Computed values

Task: estimate the GGA-PBEsol result for tetragonal AuCs₂Br (P4/mmm, #123).
Answer: Θ_D (elastic) 122.4 K

Task: estimate the GGA-PBEsol result for orthorhombic GaAu₃La₂ (Pmm2, #25).
Answer: Θ_D (elastic) 185.5 K

Task: estimate the r²SCAN result for tetragonal RuTa₂ (I4/mmm, #139).
Answer: Θ_D (elastic) 304.8 K

Q: What does GGA-PBEsol give for tetragonal MgLiRbSe₂ (I-4m2, #119)?
A: The Θ_D (elastic) is 220.8 K.

Task: estimate the HSE result for KLuO2 (P63/mmc).
Answer: Θ_D (elastic) 383.9 K

Task: estimate the vdW-DF3-opt2 result for trigonal BeLiKTe₂ (P3m1, #156).
Answer: Θ_D (elastic) 222.8 K

Q: What does GGA-PBEsol give for rhombohedral AlZnPS (R3m, #160)?
A: The Θ_D (elastic) is 432.7 K.

Q: What does GGA-PBEsol give for monoclinic ordered In₀.₂₅Ga₀.₅Al₀.₂₅Sb₀.₅As₀.₅ (Cm, #8)?
A: The Θ_D (elastic) is 270.7 K.